Simulation summary

cubic CaAu2Cd (space group Fm-3m, cubic), (110) surface, 9.7 Å thick layer by DFT-PBEsol (remark: doubtful) => density of states within about 0.2 eV of the Fermi energy 0.489 states/eV per atom
SrCu2Sb2 (space group P4/nmm), (100) surface, 6.8 Å film by optB88-vdW => density of states within about 0.2 eV of the Fermi energy 0.419 states/eV per atom